When rhombohedral BAl3PSb3 in R3m, No. 160 is calculated with r2SCAN, the D_calc is 4.038 g/cm³, the average distance from each atom to its closest neighbor is 2.455 Å, the unit cell dimension a is 4.134 Å, the cell parameter along the c axis is 40.69 Å and the average of the 4 shortest interatomic distances from the B site is 2.405 Å.
We ran r2SCAN on AlRh in I41/amd and found that its D_calc is 7.860 g/cm³, its average distance from each atom to its closest neighbor is 2.533 Å, its unit cell dimension a is 3.583 Å, its cell parameter along the c axis is 8.551 Å and its average of the 12 shortest interatomic distances from the Rh site is 2.704 Å. As measured, AlRh (Pm-3m) has a density of 8.1 g/cm³ (X-ray).
We ran r2SCAN on orthorhombic CaAuAgSiGe in C222_1, No. 20 and found that its D_calc is 7.560 g/cm³, its average distance from each atom to its closest neighbor is 2.609 Å, its unit cell dimension a is 6.117 Å, its cell parameter along the b axis is 10.49 Å, its cell parameter along the c axis is 6.101 Å and its mean interatomic distance between germanium and its 5 nearest neighbouring atoms is 2.592 Å.
We ran r2SCAN on monoclinic Na2ThAu2Se4 in C2/m, No. 12 and found that its D_calc is 7.390 g/cm³, its average distance from each atom to its closest neighbor is 2.755 Å, its unit cell dimension a is 14.85 Å, its cell parameter along the b axis is 4.183 Å, its cell parameter along the c axis is 7.723 Å and its lattice parameter β (conventional cell) is 112.3 °.